Simulation summary

Formula  Functional  Remark  Energy difference between substitutional W and the most stable state of W there [eV]  Energy of the W_Mo–V_Mo pair relative to the most stable W state there [eV]  Interstitial or interstitialcy W defect energy, with the most stable W state there as zero [eV]
diffusion of W atoms along the Σ5 (310) symmetric tilt grain boundary ([001] tilt axis) in bcc Mo  PBEsol  the same calculation in r2SCAN missed its lab check  0.00  2.01  2.00